First-principles data

Compound; Symmetry; System; Method; Result
CaBaHf2O6; Amm2; -; GW (G0W0 from PBE); calculated direct band gap 5.569 eV
PbBr2; P42/mnm; -0.5% biaxial strain in the (001) plane; PBEsol; relative change in the (001) interplanar spacing 0.656 %